DFT results

FeNi2Co9N3 [P-3m1]
functional: PBEsol+SOC
magnetic moment per atom: 1.2 μB/atom